HSE06 run on wurtzite AlN co-doped with In (12.5% of cation sites) and Gd (12.5% of cation sites), fully relaxed, single Al₃₆In₆Gd₆N₄₈ SQS, single domain (remark: not checked against measurements) finished: C11 = 309 GPa, C12 = 130 GPa, C13 = 113 GPa, C33 = 295 GPa, C44 = 89 GPa
PBEsol run on calcium-doped ZrO₂ in the polar Pca2_1 phase, Ca on 3.12% of cation sites with compensating V_O on 1.56% of O sites, (111) film, +1% biaxial strain, Zr₃₁CaO₆₃ SQS cell, single domain, axis 1 = long axis, axis 3 ∥ P (fluorite reference) (remark: not checked against measurements) finished: C11 = 321 GPa, C22 = 356 GPa, C33 = 356 GPa, C23 = 119 GPa, C13 = 101 GPa, C12 = 127 GPa
PBEsol run on wurtzite-structure ZnO with 8.33% of its cation sites occupied by Ca, (0001) film, 0% biaxial strain, one Zn₄₄Ca₄O₄₈ SQS, single-domain (remark: not checked against measurements) finished: C11 = 191 GPa, C12 = 119 GPa, C13 = 107 GPa, C33 = 184 GPa, C44 = 35 GPa
PBEsol run on polar orthorhombic (Pca21) ZrO2 with Ti on 9.38% of the cation sites, stress-free, one quasi-random Zr29Ti3O64 cell, single domain, axis 1 the long one and 3 along the polarization as counted from fluorite (remark: not checked against measurements) finished: C11 = 259 GPa, C22 = 343 GPa, C33 = 338 GPa, C23 = 99 GPa, C13 = 57 GPa, C12 = 87 GPa
HSE06 run on wurtzite AlN co-doped with Ga (4.17% of cation sites) and Y (4.17% of cation sites), fully relaxed, single Al₄₄Ga₂Y₂N₄₈ SQS, single domain (remark: not checked against measurements) finished: C11 = 377 GPa, C12 = 141 GPa, C13 = 114 GPa, C33 = 354 GPa, C44 = 113 GPa
r2SCAN run on scandium-doped ZrO₂ in the polar Pca2_1 phase, Sc on 6.25% of cation sites with compensating V_O on 1.56% of O sites, (111) film, +3% biaxial strain, Zr₃₀Sc₂O₆₃ SQS cell, single domain, axis 1 = long axis, axis 3 ∥ P (fluorite reference) (remark: not checked against measurements; the polar phase is strongly distorted) finished: C11 = 160 GPa, C22 = 323 GPa, C33 = 346 GPa, C23 = 83 GPa, C13 = 20 GPa, C12 = 31 GPa
LDA run on wurtzite-structure AlN with 33.3% of its cation sites occupied by Sc, (0001) film, +3% biaxial strain, one Al₃₂Sc₁₆N₄₈ SQS, single-domain (remark: not checked against measurements) finished: C11 = 294 GPa, C12 = 153 GPa, C13 = 144 GPa, C33 = 105 GPa, C44 = 130 GPa
HSE06 run on Pca21-phase Hf₀.₅Zr₀.₅O₂ doped with 6.25% Al and 6.25% Y (cation-site basis) and containing 3.12% compensating O vacancies (O-site basis), no applied stress, random alloy modelled by one Hf₁₄Zr₁₄Al₂Y₂O₆₂ SQS, single-domain, axis convention: 1 the longest axis, 3 parallel to P on the fluorite-referenced branch (remark: not checked against measurements) finished: C11 = 304 GPa, C22 = 384 GPa, C33 = 382 GPa, C23 = 130 GPa, C13 = 106 GPa, C12 = 136 GPa
LDA run on w-Al₀.₇₅Sc₀.₂₅N with 6.25% Si and 2.08% compensating vacancies on the cation sublattice, (0001) film, -2% biaxial strain, one Al₃₂Sc₁₂Si₃N₄₈ SQS, single-domain (remark: not checked against measurements) finished: C11 = 337 GPa, C12 = 168 GPa, C13 = 128 GPa, C33 = 274 GPa, C44 = 83 GPa
PBEsol run on Pca21-phase HfO₂ doped with 12.5% Y and 6.25% Ti (cation-site basis) and containing 3.12% compensating O vacancies (O-site basis), no applied stress, random alloy modelled by one Hf₂₆Y₄Ti₂O₆₂ SQS, single-domain, axis convention: 1 the longest axis, 3 parallel to P on the fluorite-referenced branch (remark: not checked against measurements; the polar phase is strongly distorted) finished: C11 = 352 GPa, C22 = 382 GPa, C33 = 384 GPa, C23 = 129 GPa, C13 = 111 GPa, C12 = 143 GPa
r2SCAN run on polar orthorhombic (Pca21) Hf0.25Zr0.75O2 with Ge on 3.12% of the cation sites, stress-free, one quasi-random Zr24Hf7GeO64 cell, single domain, axis 1 the long one and 3 along the polarization as counted from fluorite (remark: not checked against measurements) finished: C11 = 326 GPa, C22 = 385 GPa, C33 = 387 GPa, C23 = 129 GPa, C13 = 96 GPa, C12 = 124 GPa
r2SCAN+rVV10 run on wurtzite-structure AlN with 33.3% of its cation sites occupied by Gd, (0001) film, -3% biaxial strain, one Al₃₂Gd₁₆N₄₈ SQS, single-domain (remark: not checked against measurements) finished: C11 = 248 GPa, C12 = 133 GPa, C13 = 128 GPa, C33 = 288 GPa, C44 = 44 GPa